First-principles data

| Formula | Symmetry | Functional | Lowest ω_opt(Γ) (< 0 if imaginary) [cm^-1] |
|---|---|---|---|
| LaAgPb | P6₃mc | DFT (PBEsol) | 67.27 |
| Y₂ScInO | P4/mmm | r2SCAN meta-GGA | 108.7 |
| LaYCu₂Ga₆ | Amm2 | DFT (PBEsol) | 71.87 |
| Cd5HgO6 | C2/m | r2SCAN meta-GGA | 83.72 |